We ran PBEsol on HSE06 geometries on the (Nb_Zr–Sr_Zr) defect complex in baddeleyite (zirconia) (spin-1/2 center with charge -2 and roughly C1 symmetry) and found that its total net spin on niobium atoms is 0.62 electrons, its total net spin on oxygen atoms is 0.24 electrons, its total net spin on strontium atoms is 0.00 electrons and its total net spin on zirconium atoms is 0.14 electrons.